Computed values

Calculations on the (102) surface plane of ScFeSi (Pnma) with r²SCAN yield a vacuum work function of 3.6 eV.

Calculations on the (100) surface plane of A15 Mo3Ge with r²SCAN yield a vacuum work function of 4.3 eV.